First-principles data

Bi4Ba3Li4 (100) (Immm, #71), outermost layer Bi4Ba3Li4, subsurface Bi4Ba3Li4
functional: r²SCAN+rVV10
work function φ: 3.27 eV

In3U (100) (Pm-3m, #221), outermost layer UIn, subsurface 2 In
functional: r2SCAN meta-GGA
work function φ: 3.25 eV

Nb7S8 (10-11) (P3m1, #156), outermost layer S, subsurface S and Nb3S
functional: r2SCAN meta-GGA
work function φ: 3.92 eV

CuNiCr4Se8 (F-43m), (110) surface, ending in CuNiCr2Se4 over Cr2Se4
functional: r2SCAN meta-GGA
work function φ: 5.51 eV

Zr2Te (100) (Pnma, #62), outermost layer Te, subsurface Zr and Zr
functional: r2SCAN meta-GGA
work function φ: 3.79 eV

Fe3Ni2 (Immm), (011) surface, ending in Ni over Fe
functional: r2SCAN meta-GGA
work function φ: 4.37 eV

Mn7YO12 (100) (Im-3, #204), outermost layer 2 O, subsurface 2 O and 4 Mn
functional: r2SCAN meta-GGA
work function φ: 5.27 eV

FeSi-type OsSi (111), outermost layer Os, subsurface 3 Si
functional: r2SCAN meta-GGA
work function φ: 4.72 eV

La3Rh4Ga2Si2 (Immm), (100) surface, ending in La3Rh4Ga2Si2 over La3Rh4Ga2Si2
functional: r2SCAN meta-GGA
work function φ: 3.60 eV

GaZn2CoSr (110) (P4/mmm, #123), outermost layer SrCoGa, subsurface 2 Zn
functional: r2SCAN meta-GGA
work function φ: 3.16 eV

TaFeRu2 (Fm-3m), (100) surface, ending in TaFe over 2 Ru
functional: r2SCAN meta-GGA
work function φ: 3.86 eV

Ag4Sc3 (101) (I4/mmm, #139), outermost layer a half-occupied layer of Sc, subsurface Ag and Sc
functional: r2SCAN meta-GGA
work function φ: 3.44 eV

Ba3Zn2P4 (C2/m), (100) surface, ending in P over Zn
functional: r²SCAN+rVV10
work function φ: 4.20 eV

FeAl (P4/mmm), (110) surface, ending in FeAl over FeAl
functional: r2SCAN meta-GGA
work function φ: 4.58 eV

BaN2 (C2/c), (10-1) surface, ending in BaN2 over BaN2
functional: r2SCAN meta-GGA
work function φ: 1.56 eV

Sn3Ba9N2 (10-10) (P-3m1, #164), outermost layer 2 Ba, subsurface SnN
functional: r2SCAN meta-GGA
work function φ: 2.16 eV

Al2CoFe (101) (I4/mmm, #139), outermost layer Fe, subsurface Al
functional: r2SCAN meta-GGA
work function φ: 3.80 eV

Bi3Ca5O (001) (I4/mcm, #140), outermost layer 2 Ca, subsurface BiO
functional: r²SCAN+rVV10
work function φ: 3.14 eV

filled skutterudite Pt4LaGe12 (100), outermost layer 3 Ge (out of 4 Ge), subsurface 4 Pt
functional: r2SCAN meta-GGA
work function φ: 4.53 eV

LuB2C2 (101) (P4/mbm, #127), outermost layer a half-occupied layer of Lu, subsurface BC
functional: r2SCAN meta-GGA
work function φ: 3.11 eV

AlPdSm (100) (Pnma, #62), outermost layer Sm, subsurface Al
functional: r2SCAN meta-GGA
work function φ: 2.75 eV

Sn3Mn (100) (Cmce, #64), outermost layer 2 Sn, subsurface Mn
functional: r2SCAN meta-GGA
work function φ: 4.22 eV

Sn8Fe7 (10-1) (P2/m, #10), outermost layer a half-occupied layer of Fe, subsurface Sn
functional: r2SCAN meta-GGA
work function φ: 4.43 eV

In2AgLa (010) (Cmcm, #63), outermost layer La, subsurface 2 In
functional: r2SCAN meta-GGA
work function φ: 3.24 eV

MnCr3Zr2 (110) (C2/m, #12), outermost layer Cr2Mn, subsurface Zr
functional: r2SCAN meta-GGA
work function φ: 4.42 eV

BiSnPd2Ba (100) (P21/m, #11), outermost layer Pd, subsurface BaBi
functional: r²SCAN+rVV10
work function φ: 3.74 eV

Cu2GdO4 (11-1) (C2/c, #15), outermost layer O, subsurface GdO
functional: r2SCAN meta-GGA
work function φ: 4.49 eV

Nb2Ta7 (10-10) (P-3m1, #164), outermost layer Ta2Nb, subsurface 3 Ta
functional: r2SCAN meta-GGA
work function φ: 3.90 eV

Sn2MgAgTe4 (001) (P2/m, #10), outermost layer a half-occupied layer of MgSn, subsurface Te
functional: r²SCAN+rVV10
work function φ: 4.70 eV

TiAs (10-11) (P63/mmc, #194), outermost layer a half-occupied layer of As, subsurface As and Ti
functional: r2SCAN meta-GGA
work function φ: 4.57 eV

GaTa3C2 (10-10) (P63/mmc, #194), outermost layer 0.5 Ga (out of TaGa), subsurface Ta (out of TaC), C (out of TaC), TaGa0.5 (out of TaGa) and TaC
functional: r2SCAN meta-GGA
work function φ: 3.84 eV

Fe8Al (I4/mmm), (101) surface, ending in 3 Fe over Fe2Al
functional: r2SCAN meta-GGA
work function φ: 4.03 eV